First-principles data

## La9AlSn2 [P4/mmm], Bi substituting for Sn, 1 in 4
r2SCAN+D3(BJ)-ATM results
energy of substitution: -0.19 eV

## chalcopyrite CuBS2, O_S, 1 of 16 replaced
DFT-PBEsol results
energy of substitution: -1.54 eV

## cubic MgLaAgIn [F-43m, cubic], Sn_In, 1 of 8 replaced
DFT-HSE06 results
energy of substitution: -0.26 eV

## ScAlN2 [R3m], S substituting for N (next to 4 Sc), 1 in 16
DFT-HSE06 results
energy of substitution: 1.56 eV

## tetragonal Sr2ZnTe2F2 [P-4m2, tetragonal], Br_F (site 2 of 2), 1 of 8 replaced
SevenNet-l3i5 (machine-learned potential) results
energy of substitution: 3.79 eV

## Y3AlC3 [Pmma], Sn substituting for Al, 1 in 4
DFT-PBEsol results
energy of substitution: -0.33 eV

## trigonal TiHf2C2N [P3m1, trigonal], Se_C (next to 3 Hf and 3 Ti), 1 of 8 replaced
r2SCAN-L results
remark: doubtful: it includes the strain energy of another functional's geometry
energy of substitution: 1.90 eV

## trigonal Ba3Sc2ZrO9 [P-3m1, trigonal], Ti_Sc, 1 of 4 replaced
BEEF-vdW results
remark: doubtful: it includes the strain energy of another functional's geometry
energy of substitution: -1.49 eV

## ilmenite lithium metaniobate, In_Nb, 1 of 8 replaced
DFT-r2SCAN results
energy of substitution: 9.33 eV

## monoclinic Ag2HgSnSe2Te2 [C2, monoclinic], Au_Ag, 1 of 8 replaced
PET-OMat-S (machine-learned potential) results
energy of substitution: 0.28 eV

## cubic ordered Ta0.5Nb0.5W [F-43m, cubic], Pb_Nb, 1 of 8 replaced
DFT-PBEsol results
remark: doubtful
energy of substitution: 2.67 eV

## trigonal Sr3Fe2CoO9 [P-3m1, trigonal], La_Sr (site 1 of 2), 1 of 9 replaced
WC results
remark: doubtful: it includes the strain energy of another functional's geometry
energy of substitution: -2.69 eV

## TiNbCAs [P-6m2], Si substituting for As (next to 6 Ti), 1 in 8
r2SCAN-L results
remark: doubtful: it includes the strain energy of another functional's geometry
energy of substitution: 1.30 eV

## monoclinic In3Ga2As2Sb3 [C2, monoclinic], Ge_As (next to 4 In), 1 of 6 replaced
SCAN+rVV10 results
remark: doubtful: it includes the strain energy of another functional's geometry
energy of substitution: 0.96 eV

## tetragonal RbNa2TaSe4 [I-42m, tetragonal], As_Se, 1 of 16 replaced
DFT-PBEsol results
energy of substitution: 2.43 eV

## HfV3O8 [Pmmm], Bi substituting for V (site 1 of 3), 1 in 9
DFT-r2SCAN results
energy of substitution: 4.88 eV

## orthorhombic trichromium dicarbide [Cmcm, orthorhombic], Ti_Cr (site 2 of 2), 1 of 18 replaced
DFT-PBEsol results
energy of substitution: -1.06 eV

## Ba2ScP2 [C2/c], Se substituting for P, 1 in 12
r2SCAN+SOC results
remark: doubtful: it includes the strain energy of another functional's geometry
energy of substitution: -0.54 eV

## monoclinic disilver carbonate, Sn_Ag, 1 of 12 replaced
DFT-r2SCAN results
energy of substitution: -0.32 eV

## monoclinic Ba2BiNbO6 [C2/c, monoclinic], Ge_Bi, 1 of 4 replaced
r2SCAN+rVV10 results
remark: doubtful: it includes the strain energy of another functional's geometry
energy of substitution: 0.21 eV

## Ga6Te3SeS2 [Cm], Al substituting for Ga (site 4 of 6), 1 in 18
HSE06+D3(BJ) results
energy of substitution: -0.02 eV

## orthorhombic Ba2Au4ZnGa3 [C222, orthorhombic], Si_Ga (4-fold site), 1 of 9 replaced
DFT-r2SCAN results
energy of substitution: 0.22 eV

## hexagonal Bi3Se3O [P63/m, hexagonal], F_O, 1 of 4 replaced
SevenNet-0 (machine-learned potential) results
energy of substitution: -0.73 eV

## orthorhombic copper zinc tin sulphide [Pmn21, orthorhombic], Pb_Sn, 1 of 4 replaced
AM05 results
remark: doubtful: it includes the strain energy of another functional's geometry
energy of substitution: 0.89 eV